NiTiTe2 (P-3m1) was studied in r²SCAN, where its fully quasi-harmonic mean linear thermal expansivity at T = 300 K computed with r2SCAN equals 19.8 ×10⁻⁶ K⁻¹, its absolute ratio of negative- to positive-Grüneisen mode contributions to thermal expansion at 300 K, calculated with r²SCAN equals 0.00 % and its mean linear CTE mismatch with 21 × 10⁻⁶/K at 300 K (r2SCAN) equals 2.4 ×10⁻⁶ K⁻¹.